Simulation summary

| Formula | Case | Functional | Remark | log10 of the rate constant in s⁻¹ from the adsorbed state at 800 °C | log10 of the rate constant in s⁻¹ from the adsorbed state at 1000 °C |
|---|---|---|---|---|---|
| Si(001)-(2×1) with all other surface sites capped by Cl | reaction SiH4(g) → SiH3* + H* (dissociative adsorption) at the two atoms of one dimer (bare Si and bare Si), A = 2.36 nm² per surface cell | transition-state theory on HSE06-D3(BJ)//r²SCAN+rVV10 with a CCSD(T) cluster correction | r2SCAN+rVV10 missed its lab check on barriers | 10.7 | 10.9 |